DFT results

Crystal & Space group & Case & Method & Result & experiment \\
\hline
vacancy-ordered double perovskite K2TiCl6 & Fm-3m & - & r2SCAN+rVV10 & net magnetization 0.00 μ_B/atom & - \\
Mn2CoGe2 & P-6m2 & - & r2SCAN meta-GGA & largest local moment 3.63 μ_B; spontaneous magnetization 0.00 T; magnitude of the spin polarization at the Fermi level 0.0 %; E(lowest non-FM order) − E(FM) -15.5 meV per magnetic atom & - \\
Mg2FeH6 & Fm-3m & start: r²SCAN & G0W0@r2SCAN & r2SCAN-based G0W0 direct–fundamental gap difference 0.02 eV & - \\
sodium-doped SnS with a dopant concentration of 10^18.3 cm⁻³, grown at 350 °C and anion share 1 & - & - & HSE (33% exact exchange) defect energies in mass action & log10 of the hole concentration in cm⁻³ 18.53; supersaturation Δμ -0.211 eV & - \\
Mg2ZnO3 & Immm & - & HSE06 hybrid DFT & calculated band gap 4.76 eV & - \\
Ge_(1−x)Si_x (x = 10%) doped with 10^20.47 cm⁻³ Ga and grown at 400 °C & - & - & VASP (PBEsol with hybrid band edges) & log10 of the hole concentration in cm⁻³ 20.47; log10 of the solubility limit in cm⁻³ 19.97 & - \\
Pt3Cu2Ga & C2/m & - & r2SCAN meta-GGA & net magnetization 0.00 μ_B/atom & - \\
Na3ScV2O8 & P-3 & - & HSE06 hybrid DFT & calculated minimum vertical gap between the valence and conduction bands 5.07 eV & - \\
Pt2ZnGa & P4/mmm & - & r2SCAN meta-GGA & net magnetization 0.00 μ_B/atom & - \\
AcAlN2 & P3_121 & - & r2SCAN+rVV10 & D_calc 7.53 g/cm3; energy relative to the most stable decomposition products -15 meV/atom; cohesive energy 5.86 eV atom⁻¹ & - \\
Ba4Ir3Ga & P-3m1 & - & r2SCAN meta-GGA & volume 30.6 A^3/atom & - \\
Cs2Zn5O6 & P-4m2 & - & r2SCAN+rVV10 & volume 14.9 A^3/atom & - \\
CaYPt2(110) slab & Fm-3m & - & r2SCAN meta-GGA & surface energy per unit area 1.00 J/m2 & - \\
Ba3Si6O12N2 & P-3 & - & r2SCAN meta-GGA & E_f -2.93 eV atom⁻¹ & - \\
BaCuP(10-11) slab & P6_3/mmc & - & r2SCAN+rVV10 & surface energy per unit area 1.02 J/m2 & - \\
Ba2Pd2Pb(100) slab & C2/c & - & r2SCAN meta-GGA & work function Φ 2.12 eV & - \\
20-micron film of diamond-structure carbon containing 5 × 10¹⁵ dopants per cm³ & - & - & Golden-rule ionisation rates on PBE orbitals with energies corrected to HSE06 & hole impact-ionization threshold Eth 7.74 eV & - \\
Ga17In19N36 (10 nm thick) with Sr-O defects & - & - & VASP (PBE+U) & defect energy level relative to the valence band maximum 0.3429 eV; internal quantum efficiency η_int at J = 1000 A·cm⁻² 43.4 % & - \\
CdBr2 & R-3m & - & r2SCAN+D4 & E_f -1.06 eV atom⁻¹ & CdBr2 (C19, R-3m): formation enthalpy -316.2 kJ/mol (298.15 K) \\
KHgSbS3 & P21/c & - & r2SCAN+rVV10 & net magnetization 0.00 μ_B/atom & - \\
Pb5O4I2 & C2/m & - & r2SCAN+rVV10 & net magnetization 0.00 μ_B/atom & - \\
Li2BaO2(010) slab & Pnma & - & r2SCAN meta-GGA & surface energy per unit area 0.72 J/m2 & - \\
SiO2: α-quartz with 1 N and 2 Si added, and 1 O removed, in charge state −1, structure 263fb5 & - & - & r2SCAN meta-GGA & relative energy (starting structure = 0) -1.80 eV & - \\
CuAlTe2 & I-42d & - & r2SCAN meta-GGA & D_calc 5.24 g/cm3; energy relative to the most stable decomposition products -35 meV/atom; cohesive energy 3.43 eV atom⁻¹ & density 5.5 g/cm³ (chalcopyrite) \\